DFT results

MACE-MPA-0 (machine-learned potential) predicts that PbCs₂O₂ (P1̄) has a volume of 30.3 Å³/atom.
DFT (LDA) gives a (100) thin film of CoIr₂Ru (film thickness ca. 8 Å, Miller indices {110} referred to the underlying tetragonal lattice) (remark: doubtful) a work function φ of 5.14 eV.
SevenNet-l3i5 (machine-learned potential) gives the (10-10) surface of Ti3TaSn2 (P-3m1) (4.0 Å film) a surface energy γ of 1.30 J m-2.
rev-vdW-DF2 gives HfTiS2Se2 (Pm) a near-Fermi-level density of states (DOS, window half-width ≈ 0.2 eV) of 0.127 states/eV per atom.
DFT-r2SCAN gives a (100) thin film of AgMgRbTe₂ (~9 Å thick, outermost Te replaced by Se) a calculated min. direct gap of 1.680 eV.
PET-MAD-S 1.6 (machine-learned potential) gives Ga₂Pd₂Ba₃ (Immm) a volume of 29.9 Å³/atom.
TASK predicts that the Hg_Bi defect in eulytine (Bi₄Si₃O₁₂) (1/8 substitution) has a M_tot per cell of 1 Bohr magnetons and a largest local magnetic moment (spin contribution) of 0.059 Bohr magnetons.
DFT-r2SCAN predicts that Cd substituting for In in InSn3 (I4/mmm) (1 in 9) has a near-Fermi-level density of states (DOS, window half-width ≈ 0.4 eV) of 0.503 states/eV per atom.
MS-B86bl gives a (110)-oriented surface of Heusler CuNi₂Sb (thickness t = 8.3 Å) a near-Fermi-level density of states (DOS, window half-width ≈ 0.2 eV) of 0.694 states/eV per atom.
r²SCAN+rVV10 predicts that a (101̄0)-oriented surface of Al₃ZnTi₂ (P6₃/mmc) (thickness t = 4.4 Å) has a surface energy γ of 1.90 J m-2.
DFT-r2SCAN gives β-H₂CoO₂ a near-Fermi-level density of states (DOS, window half-width ≈ 0.2 eV) of 1.023 states/eV per atom, a spin polarization ratio near the Fermi energy of -100 % and a largest local magnetic moment (spin contribution) of 2.705 Bohr magnetons.
r²SCAN+D3(BJ)-ATM gives the Cd_Sn defect in ilmenite-type SnZnO₃ (R3̄) (25% Cd substitution) a M_tot per cell of 2 Bohr magnetons and a largest local magnetic moment (spin contribution) of 0.313 Bohr magnetons.
DFT-HSE06 gives Sn₂Co (I4/mcm) a near-Fermi-level density of states (DOS, window half-width ≈ 0.2 eV) of 0.299 states/eV per atom.
vdW-DF2 predicts that InSr₂ (P31m) has a near-Fermi-level density of states (DOS, window half-width ≈ 0.4 eV) of 0.926 states/eV per atom.
TPSS predicts that SnSc₂O₂ (I4/mmm) has a near-Fermi-level density of states (DOS, window half-width ≈ 0.4 eV) of 0.159 states/eV per atom.
DFT-PBEsol gives SnAuNi₄ (C2/m) a near-Fermi-level density of states (DOS, window half-width ≈ 0.4 eV) of 1.197 states/eV per atom.
AM05 predicts that OsCs₂O₂F₄ (C2/m) has a calculated width of the largest electronic gap close to EF of 2.206 eV and a calculated energy of the lowest unoccupied state relative to the highest occupied state of 1.189 eV.
DFT-HSE06 predicts that RuNb₂ (Fmmm) has a VRH shear modulus G of 66.21 GPa, a VRH Young's modulus of 181.8 GPa, a ν (Hill average) of 0.373, a longitudinal sound speed in the polycrystalline material of 5.797 km/s, a transverse acoustic velocity vT in polycrystalline form of 2.609 km/s and an elastic Debye temperature θD of 345.4 K.
DFT-HSE06 predicts that a (110) thin film of Cu₂PdPt (~8 Å thick, outermost Cu replaced by Ag) has a work function φ of 4.81 eV.
DFT-r2SCAN predicts that Hf substituting for Pd in kotulskite (PdTe) (P63/mmc) (1 in 16) has an a-axis lattice constant of 4.208 Å, a lattice constant c of 5.768 Å, a mean dopant-site bond length (CN = 8) of 2.892 Å and a per-atom volume change ΔV/V0 of 1.788 %.
DFT (LDA) predicts that AlLiSi₂O₆ (C222) has an enthalpy of formation of -3.04 eV per atom. Experiment gives AlLiSi2O6 (α-spodumene, C2/c) a formation enthalpy of -3055 kJ/mol.
r²SCAN+D4+SOC gives a (100)-oriented surface of CuBaSF (P4/nmm) (thickness t = 12.1 Å) an electron affinity χ of 1.53 eV.
DFT-PBEsol gives the (11-20) surface of Nb4AlSiC2 (P-6m2) (4.7 Å film) a calculated electronic band gap of 0.00 eV.
DFT-PBEsol predicts that the (100) surface of SrPd2Sb (Pnma) (7.8 Å film) has a work function φ of 4.33 eV.